Formula & Symmetry & Case & Functional & Remark & Result \\
\hline
ZnGa2SiN4 & Pmm2 & - & GGA-PBEsol & - & volume 10.9 Å³/atom \\
hexagonal LaScNi₄In₂ & P-6m2 & - & HSE & - & lowest optical phonon at the zone centre (negative if imaginary) 63.15 cm⁻¹ \\
tetragonal AgCd₂AlTe₄ & I-42m & (001) in-plane biaxial strain of +1.5% & PET-OMAD-S (machine-learned potential) & without LO-TO splitting & highest zone-center phonon frequency 296 cm-1 \\
AlIn5As6 & P-31m & - & PET-OMAD-S (machine-learned potential) & - & formation energy -0.04 eV/atom \\
rhombohedral ordered HgSi₀.₂₅Ge₀.₇₅ & R3m & - & MS0 & - & formation energy 0.23 eV/atom \\
monoclinic Ag₅Sn & C2 & - & PET-OMAD-S (machine-learned potential) & - & volume 17.5 Å³/atom \\
tetragonal Zr₃C₂N & I4/mmm & - & GGA-PBEsol & - & formation energy -1.30 eV/atom \\
rhombohedral Cd₄MgSTe₄ & R3m & - & N12 & - & mean electron effective mass 0.10 m_e \\
monoclinic AlBN₂ & Pm & +2% [100] uniaxial strain, lateral dimensions fixed & r2SCAN+rVV10 & - & mean distance to the nearest neighbour 1.530 Å; shortest distance from N to its first shell of neighbours 1.372 Å; longest distance from N to its first shell of neighbours 1.609 Å \\
monoclinic MgZnSi₂Sb₂P₂ & C2 & - & GGA-PBEsol & - & bulk modulus 62 GPa \\
cubic MgZr₃ & Pm-3m & - & GGA-PBEsol & - & phonon-limited resistivity at 300 K 62.4 μΩ cm \\
orthorhombic In₃BP₂Sb₂ & Pmm2 & - & HSE & - & computed band gap 0.00 eV \\